Simulation summary

[GGA-PBE] (11-20)-oriented trigonal Si2CGe surface (P3m1), 5.2 Å thick layer (remark: doubtful): electronic density of states near the Fermi level (within about 0.2 eV) = 0.147 states/eV per atom
[SevenNet-l3i5 (machine-learned potential)] Bi3SbSe6, freestanding sheet: ΔEf = -0.36 eV/atom
[r²SCAN] Co2GeSi (P21), (001) surface, 9.1 Å film: electron work function = 4.57 eV
[GGA-PBE] Nb, (110) film, about 12 Å thick, with Mn for the outermost Nb: electronic density of states near the Fermi level (within about 0.2 eV) = 1.226 states/eV per atom, DOS spin polarization near EF = -20.53 %, largest local magnetic moment (spin contribution) = 3.355 μB
[GGA-PBE] zinc telluride (ZnTe), (110) face, 13.1 Å thick layer: surface energy per unit area = 0.24 J/m^2; vs observed: surface energy = 0.56 J/m² ((110) face, fracture energy, fracture experiments)
[RPBE] W3Ge2Si4 (C2/m), (010) surface, 6.9 Å film: calculated energy band gap = 0.00 eV
[GGA-PBEsol] (0001)-oriented hcp zinc surface (P63/mmc), 12.4 Å thick layer: electron work function = 4.24 eV; vs observed: work function = 4.26 eV ((0001) face, photoelectric)
[r²SCAN] MnP-type PtGe (Pnma), (100) surface, 8.6 Å film (remark: doubtful: it includes the strain energy of another functional's geometry): surface energy per unit area = 1.39 J/m^2